Relaxed structures from a DFT study of Bi on Au's site at the 1/2⟨110⟩ 60° dislocation in Au (Fm-3m)

They can include metastable forms and reference structures, such as a clean host or a free molecule. Learned potentials proposed many of the starting structures, and made any amorphous part.

The defect in the dipole's cell (Au629Bi), relaxed in PBEsol with the first 429 atoms held:
630
Lattice="43.9403 0 -0.7218 1.2405 28.2963 0.7132 0 0 8.6613" pbc="T T T"
Au 20.598 1.246 -0.286
Au 27.482 3.318 -0.309
Au 32.586 3.256 -0.284
Au 22.343 3.484 -0.265
Au 42.462 10.467 -0.264
Au 44.093 12.923 -0.321
Au 37.706 3.279 -0.156
Au 29.203 5.614 -0.243
Au 34.266 5.583 -0.192
Au 24.117 5.735 -0.234
Au 30.933 7.942 -0.177
Au 25.957 8.037 -0.189
Au 40.888 8.031 -0.162
Au 41.219 1.049 -0.068
Au 39.33 5.637 -0.109
Au 35.922 7.942 -0.146
Au 42.842 3.41 -0.025
Au 21.354 15.452 0.074
Au 19.93 20.302 0.224
Au 3.418 10.666 0.269
Au 1.867 8.208 0.388
Au 1.799 15.387 0.369
Au 20.11 27.293 0.397
Au 0.494 5.775 0.713
Au 44.384 24.811 0.692
Au 2.457 1.239 0.805
Au 4.097 3.591 0.917
Au 23.183 1.144 1.118
Au 7.662 1.351 1.085
Au 30.035 3.273 1.136
Au 18.012 1.334 1.193
Au 12.848 1.4 1.218
Au 35.143 3.259 1.212
Au 24.919 3.391 1.15
Au 19.751 3.582 1.217
Au 31.735 5.588 1.218
Au 26.666 5.664 1.198
Au 21.545 5.822 1.233
Au 5.761 5.899 1.224
Au 43.357 8.107 1.224
Au 40.011 10.398 1.245
Au 41.647 12.837 1.196
Au 43.294 15.285 1.17
Au 38.634 0.983 1.28
Au 9.334 3.659 1.262
Au 14.542 3.7 1.284
Au 36.798 5.597 1.295
Au 16.305 5.97 1.303
Au 33.429 7.931 1.283
Au 28.44 7.978 1.257
Au 38.409 7.977 1.301
Au 23.492 8.119 1.263
Au 18.646 8.322 1.307
Au 25.274 10.454 1.323
Au 43.805 1.14 1.448
Au 40.27 3.332 1.357
Au 41.872 5.698 1.374
Au 11.007 5.981 1.366
Au 9.122 8.33 1.445
Au 13.89 8.419 1.369
Au 20.42 10.669 1.357
Au 15.572 10.831 1.417
Au 22.11 13.006 1.426
Au 10.721 10.801 1.496
Au 12.356 13.234 1.533
Au 17.24 13.196 1.471
Au 18.917 15.545 1.533
Au 4.005 22.616 1.545
Au 2.067 27.171 1.468
Au 5.866 10.718 1.619
Au 7.485 13.149 1.627
Au 9.132 15.587 1.625
Au 14.023 15.634 1.564
Au 20.619 17.889 1.6
Au 10.79 18.008 1.618
Au 15.715 18.008 1.606
Au 7.477 20.34 1.625
Au 12.456 20.394 1.639
Au 9.081 22.722 1.625
Au 5.604 24.982 1.56
Au 7.237 27.334 1.633
Au 4.296 8.295 1.67
Au 4.246 15.476 1.737
Au 5.88 17.917 1.686
Au 2.531 20.204 1.712
Au 17.445 20.357 1.665
Au 14.144 22.739 1.703
Au 19.211 22.674 1.725
Au 10.732 25.063 1.705
Au 0.971 10.565 1.813
Au 2.598 13.026 1.765
Au 0.98 17.745 1.847
Au 20.953 24.951 1.775
Au 15.841 25.058 1.786
Au 22.688 27.201 1.808
Au 12.407 27.382 1.825
Au 17.54 27.356 1.858
Au 43.414 27.073 2.108
Au 1.488 3.501 2.22
Au 3.093 5.848 2.314
Au 5.052 1.319 2.366
Au 20.598 1.246 2.601
Au 10.262 1.38 2.627
Au 27.482 3.318 2.578
Au 32.586 3.256 2.603
Au 22.343 3.484 2.622
Au 6.723 3.623 2.591
Au 29.203 5.614 2.644
Au 42.462 10.467 2.623
Au 44.093 12.923 2.566
Au 44.024 20.101 2.555
Au 15.429 1.388 2.66
Au 37.706 3.279 2.731
Au 11.938 3.695 2.737
Au 17.148 3.66 2.698
Au 34.266 5.583 2.695
Au 24.117 5.735 2.653
Au 18.942 5.908 2.709
Au 30.933 7.942 2.711
Au 35.922 7.942 2.741
Au 25.957 8.037 2.698
Au 40.888 8.031 2.725
Au 21.054 8.219 2.725
Au 41.219 1.049 2.819
Au 39.33 5.637 2.779
Au 8.383 5.939 2.796
Au 13.651 5.997 2.784
Au 11.514 8.386 2.846
Au 16.263 8.397 2.781
Au 22.843 10.556 2.78
Au 17.998 10.77 2.828
Au 42.842 3.41 2.863
Au 13.146 10.839 2.897
Au 19.678 13.114 2.891
Au 14.798 13.238 2.943
Au 1.439 22.538 2.922
Au 3.031 24.902 2.941
Au 6.713 8.3 2.967
Au 8.297 10.752 2.992
Au 9.92 13.196 3.019
Au 21.354 15.452 2.961
Au 11.576 15.624 3.033
Au 16.472 15.608 2.99
Au 18.173 17.963 3.049
Au 6.548 22.679 3.028
Au 4.653 27.264 2.984
Au 5.044 13.1 3.134
Au 6.69 15.538 3.118
Au 8.333 17.971 3.086
Au 13.252 18.023 3.052
Au 4.998 20.283 3.091
Au 19.93 20.302 3.111
Au 9.963 20.378 3.069
Au 14.952 20.387 3.098
Au 11.613 22.74 3.112
Au 8.168 25.039 3.072
Au 3.418 10.666 3.156
Au 3.428 17.845 3.199
Au 16.676 22.719 3.165
Au 18.393 25.019 3.232
Au 13.289 25.069 3.204
Au 9.827 27.364 3.191
Au 1.867 8.208 3.275
Au 1.799 15.387 3.256
Au 20.11 27.293 3.284
Au 14.975 27.384 3.3
Au 0.494 5.775 3.6
Au 44.384 24.811 3.579
Au 2.457 1.239 3.692
Au 4.097 3.591 3.804
Au 23.183 1.144 4.005
Au 7.662 1.351 3.972
Au 30.035 3.273 4.023
Au 24.919 3.391 4.037
Au 18.012 1.334 4.08
Au 12.848 1.4 4.105
Au 35.143 3.259 4.099
Au 19.751 3.582 4.104
Au 9.334 3.659 4.149
Au 31.735 5.588 4.105
Au 26.666 5.664 4.085
Au 21.545 5.822 4.12
Au 5.761 5.899 4.111
Au 28.44 7.978 4.144
Au 43.357 8.107 4.111
Au 40.011 10.398 4.132
Au 41.647 12.837 4.083
Au 43.294 15.285 4.057
Au 38.634 0.983 4.167
Au 40.27 3.332 4.244
Au 14.542 3.7 4.171
Au 36.798 5.597 4.182
Au 16.305 5.97 4.191
Au 33.429 7.931 4.17
Au 38.409 7.977 4.188
Au 23.492 8.119 4.15
Au 18.646 8.322 4.194
Au 25.274 10.454 4.21
Au 20.42 10.669 4.245
Au 43.805 1.14 4.335
Au 41.872 5.698 4.261
Au 11.007 5.981 4.253
Au 9.122 8.33 4.332
Au 13.89 8.419 4.257
Au 15.572 10.831 4.304
Au 22.11 13.006 4.313
Au 10.721 10.801 4.383
Au 12.356 13.234 4.42
Au 17.24 13.196 4.358
Au 18.917 15.545 4.42
Au 4.005 22.616 4.433
Au 5.604 24.982 4.447
Au 2.067 27.171 4.355
Au 5.866 10.718 4.506
Au 7.485 13.149 4.514
Au 9.132 15.587 4.512
Au 14.023 15.634 4.451
Au 20.619 17.889 4.487
Au 10.79 18.008 4.505
Au 15.715 18.008 4.493
Au 7.477 20.34 4.512
Au 12.456 20.394 4.526
Au 9.081 22.722 4.512
Au 7.237 27.334 4.52
Au 4.296 8.295 4.557
Au 4.246 15.476 4.624
Au 5.88 17.917 4.573
Au 2.531 20.204 4.599
Au 17.445 20.357 4.552
Au 14.144 22.739 4.59
Au 19.211 22.674 4.612
Au 10.732 25.063 4.592
Au 0.971 10.565 4.7
Au 2.598 13.026 4.652
Au 0.98 17.745 4.734
Au 20.953 24.951 4.662
Au 15.841 25.058 4.673
Au 22.688 27.201 4.695
Au 12.407 27.382 4.712
Au 17.54 27.356 4.746
Au 43.414 27.073 4.996
Au 1.488 3.501 5.107
Au 3.093 5.848 5.201
Au 5.052 1.319 5.253
Au 44.024 20.101 5.442
Au 20.598 1.246 5.488
Au 10.262 1.38 5.514
Au 15.429 1.388 5.547
Au 27.482 3.318 5.465
Au 32.586 3.256 5.49
Au 22.343 3.484 5.51
Au 6.723 3.623 5.478
Au 29.203 5.614 5.531
Au 24.117 5.735 5.54
Au 42.462 10.467 5.51
Au 44.093 12.923 5.453
Au 37.706 3.279 5.618
Au 11.938 3.695 5.624
Au 17.148 3.66 5.586
Au 34.266 5.583 5.582
Au 18.942 5.908 5.596
Au 30.933 7.942 5.598
Au 35.922 7.942 5.628
Au 25.957 8.037 5.586
Au 40.888 8.031 5.612
Au 21.054 8.219 5.612
Au 41.219 1.049 5.706
Au 39.33 5.637 5.666
Au 8.383 5.94 5.683
Au 13.651 5.997 5.671
Au 11.514 8.386 5.733
Au 16.263 8.397 5.668
Au 22.843 10.556 5.667
Au 17.998 10.77 5.715
Au 42.842 3.41 5.75
Au 13.145 10.839 5.784
Au 19.678 13.114 5.778
Au 14.798 13.238 5.83
Au 21.354 15.452 5.848
Au 1.439 22.538 5.809
Au 3.031 24.902 5.828
Au 6.713 8.3 5.855
Au 8.297 10.752 5.879
Au 9.92 13.196 5.906
Au 11.576 15.624 5.92
Au 16.472 15.608 5.877
Au 13.252 18.023 5.939
Au 18.173 17.963 5.936
Au 6.548 22.679 5.916
Au 4.653 27.264 5.871
Au 3.418 10.666 6.043
Au 5.044 13.1 6.021
Au 6.69 15.538 6.005
Au 8.333 17.971 5.973
Au 4.998 20.283 5.978
Au 19.93 20.302 5.998
Au 9.963 20.378 5.956
Au 14.952 20.387 5.985
Au 11.613 22.74 5.999
Au 8.168 25.039 5.959
Au 1.799 15.387 6.143
Au 3.428 17.845 6.086
Au 16.676 22.719 6.052
Au 18.393 25.019 6.119
Au 13.289 25.069 6.091
Au 9.827 27.364 6.078
Au 1.867 8.208 6.162
Au 20.11 27.293 6.171
Au 14.975 27.384 6.187
Au 0.494 5.775 6.487
Au 44.384 24.811 6.466
Au 2.457 1.239 6.579
Au 4.097 3.591 6.692
Au 23.183 1.144 6.893
Au 7.662 1.351 6.859
Au 30.035 3.273 6.91
Au 24.919 3.391 6.925
Au 43.294 15.285 6.944
Au 18.012 1.334 6.968
Au 12.848 1.4 6.992
Au 35.143 3.259 6.987
Au 19.751 3.582 6.991
Au 9.334 3.659 7.037
Au 31.735 5.588 6.992
Au 26.666 5.664 6.973
Au 21.545 5.822 7.007
Au 5.761 5.899 6.998
Au 28.44 7.978 7.031
Au 23.492 8.119 7.038
Au 43.357 8.107 6.999
Au 40.011 10.398 7.019
Au 41.647 12.837 6.971
Au 38.634 0.983 7.053
Au 40.27 3.332 7.131
Au 14.542 3.7 7.058
Au 36.798 5.597 7.069
Au 41.872 5.698 7.149
Au 11.007 5.981 7.14
Au 16.305 5.97 7.078
Au 33.429 7.931 7.057
Au 38.409 7.977 7.075
Au 18.646 8.322 7.081
Au 13.89 8.419 7.144
Au 25.274 10.454 7.098
Au 20.42 10.669 7.131
Au 43.805 1.14 7.223
Au 9.122 8.33 7.219
Au 15.572 10.831 7.191
Au 22.11 13.006 7.2
Au 17.24 13.196 7.245
Au 2.067 27.171 7.242
Au 10.721 10.801 7.27
Au 12.356 13.234 7.307
Au 18.917 15.545 7.307
Au 14.023 15.634 7.338
Au 4.005 22.616 7.32
Au 5.604 24.982 7.334
Au 4.296 8.295 7.444
Au 5.866 10.718 7.393
Au 7.485 13.149 7.402
Au 9.132 15.587 7.399
Au 20.619 17.889 7.374
Au 10.79 18.008 7.392
Au 15.715 18.008 7.38
Au 7.477 20.34 7.399
Au 12.456 20.394 7.413
Au 17.445 20.357 7.439
Au 9.081 22.722 7.399
Au 7.237 27.334 7.407
Au 2.598 13.026 7.539
Au 4.246 15.476 7.511
Au 5.88 17.917 7.461
Au 2.531 20.204 7.486
Au 14.144 22.739 7.477
Au 19.211 22.674 7.499
Au 20.953 24.951 7.549
Au 10.732 25.063 7.479
Au 0.971 10.565 7.586
Au 0.98 17.745 7.621
Au 15.841 25.058 7.56
Au 22.688 27.201 7.582
Au 12.407 27.382 7.599
Au 17.54 27.356 7.633
Au 43.414 27.073 7.883
Au 1.488 3.502 7.994
Au 5.052 1.319 8.14
Au 3.093 5.848 8.088
Au 44.024 20.101 8.33
Au 10.262 1.38 8.401
Au 15.429 1.388 8.434
Au 6.723 3.623 8.365
Au 11.938 3.695 8.511
Au 17.148 3.66 8.472
Au 18.942 5.908 8.483
Au 21.054 8.219 8.499
Au 8.383 5.939 8.569
Au 13.651 5.997 8.558
Au 11.514 8.386 8.62
Au 16.263 8.397 8.555
Au 22.843 10.556 8.554
Au 17.998 10.77 8.602
Au 6.713 8.3 8.741
Au 13.146 10.839 8.671
Au 19.678 13.114 8.665
Au 14.798 13.238 8.717
Au 1.439 22.538 8.695
Au 3.031 24.902 8.715
Au 8.297 10.752 8.766
Au 9.92 13.196 8.793
Au 11.576 15.624 8.807
Au 16.472 15.608 8.764
Au 13.252 18.023 8.826
Au 18.173 17.963 8.823
Au 9.963 20.378 8.843
Au 6.548 22.679 8.802
Au 8.168 25.039 8.846
Au 4.653 27.264 8.757
Au 5.044 13.1 8.908
Au 6.69 15.538 8.892
Au 8.333 17.971 8.86
Au 4.998 20.283 8.865
Au 14.952 20.387 8.872
Au 11.613 22.74 8.886
Au 16.676 22.719 8.939
Au 3.428 17.845 8.973
Au 18.393 25.019 9.006
Au 13.289 25.069 8.977
Au 9.827 27.364 8.965
Au 14.975 27.384 9.074
Au 30.899 0.95 -0.377
Au 25.759 1.051 -0.357
Au 36.051 0.961 -0.277
Au 37.559 10.345 -0.158
Au 39.204 12.777 -0.187
Au 40.85 15.213 -0.203
Au 42.474 17.644 -0.221
Au 32.638 10.296 -0.129
Au 27.718 10.37 -0.125
Au 29.419 12.714 -0.065
Au 34.32 12.683 -0.108
Au 35.976 15.116 -0.095
Au 37.601 17.564 -0.068
Au 24.539 12.89 -0.037
Au 31.094 15.064 -0.016
Au 26.214 15.219 0.032
Au 32.76 17.424 0.039
Au 39.2 20.02 -0.041
Au 27.886 17.555 0.094
Au 23.046 17.785 0.142
Au 34.455 19.908 0.121
Au 37.491 22.377 0.112
Au 29.528 19.938 0.196
Au 24.802 20.124 0.204
Au 26.931 22.434 0.227
Au 32.237 22.441 0.208
Au 28.715 24.688 0.238
Au 33.971 24.659 0.184
Au 21.759 22.612 0.273
Au 39.153 24.696 0.313
Au 23.528 24.863 0.305
Au 30.435 26.964 0.265
Au 35.628 26.954 0.29
Au 25.27 27.099 0.327
Au 40.821 26.999 0.542
Au 42.777 22.471 0.575
Au 33.472 0.946 1.094
Au 28.327 0.99 1.063
Au 30.174 10.32 1.318
Au 35.103 10.306 1.306
Au 36.764 12.726 1.3
Au 38.412 15.165 1.299
Au 40.032 17.596 1.309
Au 41.609 20.022 1.268
Au 31.869 12.68 1.362
Au 26.978 12.794 1.392
Au 33.545 15.053 1.4
Au 35.187 17.49 1.434
Au 28.658 15.143 1.452
Au 23.785 15.336 1.497
Au 30.328 17.514 1.501
Au 36.827 19.983 1.492
Au 25.467 17.665 1.564
Au 31.987 19.942 1.601
Au 27.176 20.018 1.646
Au 34.884 22.347 1.557
Au 29.579 22.384 1.635
Au 22.377 20.227 1.658
Au 40.117 22.423 1.669
Au 24.33 22.528 1.696
Au 31.314 24.688 1.664
Au 36.552 24.666 1.651
Au 26.117 24.765 1.714
Au 33.033 26.94 1.705
Au 27.851 27.013 1.737
Au 38.215 26.971 1.825
Au 41.776 24.728 1.982
Au 30.901 0.951 2.509
Au 25.758 1.051 2.531
Au 36.048 0.959 2.611
Au 37.559 10.345 2.729
Au 39.204 12.777 2.7
Au 40.849 15.213 2.686
Au 42.475 17.645 2.666
Au 32.638 10.297 2.759
Au 27.718 10.374 2.761
Au 29.421 12.729 2.821
Au 34.323 12.675 2.781
Au 24.541 12.891 2.85
Au 35.984 15.106 2.795
Au 37.611 17.556 2.82
Au 39.224 20.021 2.847
Au 31.098 15.099 2.866
Au 26.219 15.224 2.918
Au 32.756 17.485 2.905
Au 27.896 17.566 2.98
Au 23.045 17.784 3.029
Au 34.406 19.93 2.956
Au 29.585 19.954 3.046
Au 32.231 22.378 3.041
Au 37.505 22.385 3
Au 24.781 20.125 3.091
Au 26.94 22.445 3.112
Au 33.948 24.646 3.074
Au 28.715 24.688 3.125
Au 21.759 22.61 3.16
Au 39.159 24.7 3.2
Au 23.527 24.862 3.192
Au 35.62 26.946 3.178
Au 30.426 26.982 3.154
Au 25.269 27.099 3.215
Au 40.824 27.001 3.429
Au 42.777 22.471 3.462
Au 33.47 0.945 3.98
Au 28.327 0.988 3.956
Au 30.174 10.322 4.203
Au 35.103 10.305 4.195
Au 31.869 12.687 4.244
Au 36.765 12.724 4.191
Au 38.413 15.164 4.191
Au 40.033 17.597 4.2
Au 41.613 20.022 4.163
Au 26.977 12.793 4.277
Au 28.657 15.142 4.337
Au 33.544 15.062 4.268
Au 35.188 17.499 4.304
Au 36.826 19.982 4.341
Au 23.784 15.335 4.383
Au 30.325 17.51 4.391
Au 25.465 17.665 4.449
Au 31.998 19.928 4.412
Au 34.887 22.349 4.434
Au 27.171 20.015 4.494
Au 29.585 22.38 4.53
Au 31.311 24.692 4.522
Au 36.556 24.667 4.536
Au 22.377 20.226 4.553
Au 40.117 22.421 4.559
Au 24.331 22.527 4.583
Au 26.117 24.764 4.603
Au 33.031 26.941 4.593
Au 27.85 27.012 4.625
Au 38.218 26.972 4.711
Au 41.776 24.728 4.87
Au 30.899 0.95 5.397
Au 25.758 1.051 5.418
Au 36.051 0.96 5.498
Au 32.638 10.298 5.645
Au 37.56 10.344 5.617
Au 27.718 10.372 5.647
Au 39.205 12.776 5.587
Au 40.85 15.213 5.573
Au 42.475 17.644 5.554
Au 29.419 12.719 5.706
Au 34.32 12.684 5.666
Au 24.539 12.889 5.736
Au 31.094 15.073 5.749
Au 35.976 15.115 5.682
Au 37.601 17.563 5.71
Au 39.202 20.022 5.738
Au 26.212 15.217 5.803
Au 32.762 17.435 5.77
Au 34.454 19.91 5.793
Au 27.879 17.549 5.866
Au 23.046 17.784 5.916
Au 29.523 19.918 5.891
Au 32.256 22.447 5.872
Au 37.494 22.378 5.887
Au 24.802 20.124 5.98
Au 26.929 22.431 5.995
Au 21.759 22.611 6.047
Au 28.713 24.687 6.01
Au 33.975 24.663 5.964
Au 30.434 26.964 6.045
Au 39.155 24.697 6.087
Au 23.528 24.862 6.08
Au 35.628 26.954 6.067
Au 25.269 27.099 6.102
Au 40.822 27 6.317
Au 42.775 22.47 6.35
Au 28.328 0.986 6.841
Au 33.468 0.946 6.867
Au 41.606 20.022 7.047
Au 30.174 10.318 7.09
Au 35.102 10.308 7.081
Au 31.868 12.678 7.133
Au 36.764 12.727 7.076
Au 38.411 15.166 7.075
Au 40.03 17.597 7.085
Au 26.973 12.784 7.165
Au 28.644 15.114 7.227
Au 33.54 15.061 7.163
Au 35.171 17.512 7.2
Au 36.8 19.986 7.247
Au 23.783 15.335 7.271
Au 30.305 17.448 7.277
Au 25.465 17.665 7.339
Bi 31.987 19.981 7.333
Au 34.863 22.326 7.325
Au 27.19 20.014 7.403
Au 22.381 20.227 7.437
Au 29.546 22.373 7.408
Au 40.112 22.42 7.445
Au 31.317 24.659 7.421
Au 36.552 24.658 7.424
Au 24.329 22.526 7.471
Au 26.118 24.761 7.489
Au 33.027 26.937 7.48
Au 27.851 27.011 7.512
Au 38.217 26.969 7.599
Au 41.774 24.727 7.757
